## amorphous 2:1:1 indium-gallium-zinc oxide, O atom (bonded to 1 In and 2 Ga; 3.60 Å from the defect) at an O vacancy holding one H (charge -1; as H on metal; the missing O was bonded to 3 In and 1 Zn; nearest metals Ga at 1.6 Å, In at 1.7 Å, In at 2.4 Å, Zn at 3.0 Å and In at 3.6 Å)
r2SCAN meta-GGA results
remark: not checked against measurements; a learned potential made the glass; metals trap two of the electrons, and in HSE06 such forms are almost never as stable as charge +1; without the cell's charged background, about 0.2 eV higher per unit of positive charge; with the core hole its sign may differ
initial-state chemical shift of the O 1s binding energy from its mean in the defect-free film: 0.23 eV
initial-state O 1s core-level binding energy shift relative to the same atom in the defect-free structure: 0.04 eV

## (0001) face of bare ruthenium, ordered monolayer of the amine C4H11N (R-NH2 → RNH2*, R = butyl), 3.97 molecules per nm², 1 per cell
optB88-vdW on rev-vdW-DF2 geometries results
remark: not checked against measurements; noisy by about 0.05 eV
φ (uncoated substrate): 5.32 eV

## amorphous In-Ga-O with In:Ga = 1:2, Ga atom (bonded to 4 O and 1 H; to 5 O without the defect; 2.08 Å from the defect) at an O vacancy holding one H (charge +1; as H on metal; the missing O was bonded to 1 In and 3 Ga; nearest metals Ga at 2.1 Å, Ga at 2.1 Å, In at 2.2 Å, Ga at 2.4 Å and Ga at 3.2 Å)
r2SCAN meta-GGA results
remark: not checked against measurements; a learned potential made the glass; without the cell's charged background, about 0.2 eV higher per unit of positive charge; with the core hole its sign may differ
initial-state chemical shift of the Ga 1s binding energy from its mean in the defect-free film: 0.64 eV
initial-state Ga 1s core-level binding energy shift relative to the same atom in the defect-free structure: 0.27 eV

## amorphous Al$_{2}$O$_{3}$ film on amorphous InGa$_{3}$Zn$_{2}$O$_{8}$, O vacancy with added 2 H (charge +2; 0.9 Å into the amorphous InGa3Zn2O8 from the interface; nearest its centre are H at 1.0 Å, H at 1.4 Å and O at 2.0 Å) in a stack
PBEsol on HSE06 geometries results
remark: atoms' shifts narrowly missed their lab check; one small model of the interface; includes a wider rearrangement of the stack
defect-induced initial-state O 1s CLS of a single atom at 4.1 Å from the centre of the defect: 0.35 eV